DFT results

tetragonal AuHf2(110) slab in I4/mmm, slab thickness = 11.3 Å by WC (remark: doubtful: it includes the strain energy of another functional's geometry) => surface energy 2.11 J/m2
monoclinic Al2Ga4Sb3As3(010) slab in Cm, slab thickness = 12.5 Å by DFT-PBEsol => surface energy 0.60 J/m2
monoclinic ZnBa2O3(001) slab in C2/c, slab thickness = 6.2 Å by DFT (LDA) (remark: doubtful: it includes the strain energy of another functional's geometry) => surface energy 1.12 J/m2
tetragonal Al4Sr(100) slab in I4/mmm, slab thickness = 8.8 Å by MACE-MPA-0 (machine-learned potential) => surface energy 0.85 J/m2
monoclinic Hg2P3Cl(001) slab in C2/c, slab thickness = 11.2 Å by PBE+D3 (remark: doubtful: it includes the strain energy of another functional's geometry) => surface energy 0.77 J/m2
tetragonal Al3CuPr(100) slab in I4mm, slab thickness = 4.2 Å by DFT-PBEsol => surface energy 1.44 J/m2
tetragonal TaNb2CN2(110) slab in I4mm, slab thickness = 6.6 Å by MACE-MPA-0 (machine-learned potential) => surface energy 1.39 J/m2
trigonal InCuS2(11-20) slab in P3m1, slab thickness = 7.9 Å by PBE+D3(BJ) (remark: doubtful: it includes the strain energy of another functional's geometry) => surface energy 0.53 J/m2
orthorhombic Li2GeO3(100) slab in Cmc2_1, slab thickness = 4.8 Å by MACE-MPA-0+D3(BJ) (machine-learned potential) => surface energy 0.88 J/m2
Li2AuAlAs2 in R3m, (11-20) surface, 6.4 Å film by DFT-PBEsol => surface energy 0.46 J/m2
monoclinic GeSiO4(010) slab in P2_1/c, slab thickness = 8.7 Å by revPBE+D3(BJ) (remark: doubtful: it includes the strain energy of another functional's geometry) => surface energy 1.39 J/m2
monoclinic ZnMg3O4(010) slab in C2/m, slab thickness = 4.5 Å by SevenNet-l3i5 (machine-learned potential) => surface energy 1.97 J/m2